Simulation summary

Formula, Case, Theory, Remark, Result
bare β-Si3N4(0001), "band of the C-H stretch of CH3 bonded to two Si (the highest in wavenumber of 3 such; one mode per cell) at the reacting site after the step SiMe3(NMe2) → SiMe3* + NMe2*, 1.5 nm² cell", rev-vdW-DF2, not checked against measurements; the product may have lower forms, "infrared intensity I_⊥ (per cell, field perpendicular to the surface plane) 0.0 km/mol"
OH-terminated α-cristobalite SiO₂(101) with 4.9 single Si-OH groups per nm², "band of the O-C stretch of CH3 bonded to O (2 modes per cell) at the reacting site after the step O-H* + Si(nPr)(OMe)3 → O-Si(nPr)(OMe)2* + MeOH, cell area 1.6 nm²", PBEsol, not checked against measurements; the product may have lower forms, "infrared intensity I_⊥ (per cell, field perpendicular to the surface plane) 190 km/mol"
clean Si(111)(2×2) with adatoms, "band of the bend of SiH bonded to two Cl and Si (the lower in wavenumber of 2 such; one mode per cell) at the reacting site after the step SiH2Cl2(g) → SiHCl2* + H* (at an adatom and the nearest rest atom (bare Si and bare Si)), cell area 1.5 nm²", PBEsol, "not checked against measurements; the product may have lower forms; rough, from few k-points", per-cell infrared absorption intensity summed over x and y in the surface plane 0.9 km/mol